DFT results

With DFT (PBEsol), we obtain for Al3P2As (space group Imm2) (-2.25% uniaxial strain along [001]) a lattice parameter a of 3.948 angstrom, a b of 11.84 angstrom, a unit cell dimension c of 5.413 angstrom, a density of 2.858 g/cm3, a mean NN distance of 2.376 angstrom and a shortest P–X distance (X in the first shell) of 2.364 angstrom.

Calculations on trigonal NaAgCl₂ (space group P3m1) with DFT (PBE) yield an electron effective mass m* of 0.40 m0.

Calculations on monoclinic Fe₂CoPdB₄ (space group Pm) with DFT (PBEsol) yield a N(E) within ~0.2 eV of EF of 0.492 states/eV per atom, a degree of spin polarisation around EF of -56.75 % and a highest spin magnetic moment among all atomic sites of 1.005 Bohr magnetons.

With DFT (PBE), we obtain for indium mononitride (-1.5% uniaxial strain along [0001]) a wavenumber of the lowest-lying optical phonon at the Brillouin zone centre (negative if imaginary) of 84.79 cm-1.

With DFT (PBEsol), we obtain for Pt2Mo-type MoNi₂ (space group Immm) (+1% biaxial strain in the (001) plane) a lattice parameter a of 2.616 angstrom, a b of 3.650 angstrom, a unit cell dimension c of 7.562 angstrom, a density of 9.812 g/cm3, a mean NN distance of 2.504 angstrom and a shortest Ni–X distance (X in the first shell) of 2.504 angstrom.

Calculations on monoclinic Ni₃Cu₃InBi (space group Pm) (+1% biaxial strain in the (001) plane) with DFT (PBEsol) yield a N(E) within ~0.2 eV of EF of 0.526 states/eV per atom, a strain energy Es of 1.560 meV/atom and a mean in-plane stress σ∥ (positive = tensile) of 1.906 GPa.

Calculations on RbBe3NiF9 (space group P-6c2) with PBE+U yield a volume per atom of 14 Å³/atom.

With DFT (r2SCAN), we obtain for a sheet of Si3H (+1% biaxial strain in its plane) a CBM depth below vacuum of 3.8 eV.

Calculations on monoclinic TiWO₅ (space group Pm) (-2% biaxial strain in the (001) plane) with PET-OMat-S (machine-learned potential) yield a strain energy Es of 14.66 meV/atom and a mean in-plane stress σ∥ (positive = tensile) of -9.262 GPa.

With DFT (PBE), we obtain for half-Heusler yttrium platinum bismuth (-2% uniaxial strain along [111]) (remark: without LO-TO splitting) an ω_max(Γ) of 159 cm-1.

Calculations on monoclinic SiGe (space group P2₁/m) (-2% biaxial strain in the (001) plane) with Tersoff (force field) yield a volume per atom of 21 Å³/atom.

With r²SCAN+SOC, we obtain for TaNbC2 (space group C2/m) (R-3m order) a theoretical bandgap energy of 0.0 eV.

With DFT (r2SCAN), we obtain for an atomically thin sheet of antimony(III) sulfide a CBM depth below vacuum of 5.1 eV.

Calculations on orthorhombic In₃AlSb₃As (space group Pmmm) with DFT (PBE) yield a volume per atom of 26 Å³/atom.

With LAK, we obtain for orthorhombic SnPb₂SiGe₄ (space group Amm2) (-0.75% biaxial strain in the (010) plane) a theoretical bandgap energy of 0.0 eV.

With PET-MAD-S 1.6 (machine-learned potential), we obtain for In2Ga5As7 (space group Cm) (Cm order with 38% unlike pairs) a volume per atom of 24 Å³/atom.

With DFT (PBE), we obtain for tetragonal InAlP₂ (space group P4̄m2) (+1.6% biaxial strain in the (001) plane, other dimensions held) a strain energy Es of 5.417 meV/atom and a mean in-plane stress σ∥ (positive = tensile) of 2.407 GPa.

With TPSS, we obtain for tetragonal Sr₂PbTi₃O₉ (space group P4/mmm) (at 8 GPa) an electron effective mass m* of 0.59 m0.

Calculations on CaCrF4 (space group I4/mcm) (spins ferromagnetic) with hybrid DFT (HSE06) yield a highest spin magnetic moment among all atomic sites of 3.717 Bohr magnetons.

Calculations on tetragonal CePd₂Si₂ (space group I4/mmm) with PBE+U (remark: doubtful) yield a N(E) within ~0.2 eV of EF of 1.155 states/eV per atom.

With hybrid DFT (HSE06), we obtain for Ge5Si (space group P2/m) a theoretical bandgap energy of 0.8 eV.

Calculations on cubic LaGa₆ (space group Pm3̄m) with DFT (r2SCAN) yield a volume per atom of 28 Å³/atom.

With DFT (PBE), we obtain for trigonal Cd₂MgS₂Se (space group P3m1) an E_f of -0.9 eV per atom.

With DFT (PBEsol), we obtain for tetragonal ZrTiSe₄ (space group P4/mmm) a net spin moment of 0.1 μB per atom.